crystal & space group & functional & Ga-site V$_{zz}$ [×10²¹ V/m²] & electric field gradient asymmetry η at the gallium nucleus & Ga quadrupolar coupling constant C$_{Q}$ (absolute value) [MHz] & position of the highest-frequency peak in the gallium NQR spectrum [MHz] & Sb-site V$_{zz}$ [×10²¹ V/m²] & electric field gradient asymmetry η at the antimony nucleus \\
\hline
orthorhombic GaSbS$_{3}$ & Pnma, no. 62 & r²SCAN+rVV10 & -8.47 & 0.63 & 35.0 & 18.6 & -24.9 & 0.09 \\